Calculated properties

When a neutral Ba vacancy in Ba2Pd4SnSb3 [P-4m2] (30-atom cell, from the pure elements) is calculated with N12 (remark: doubtful: it includes the strain energy of another functional's geometry), the defect formation energy is 3.7 eV.

We ran DFT-r2SCAN on a neutral Ba interstitial in Ba2SrCa [P4mm] (32-atom cell, from the pure elements) and found that its defect formation energy is 1.5 eV.

We ran DFT-r2SCAN on a neutral vacancy on the Cu sublattice in NiAgCu2 [P4/mmm] (32-atom cell, from the pure elements) and found that its defect formation energy is 1.1 eV.

We ran r²SCAN+D3(BJ) on a neutral vacancy on the Sb sublattice (site 2 of 3) in Sb3AsTe3 [C2/m] (42-atom cell, from the pure elements) and found that its defect formation energy is 0.7 eV.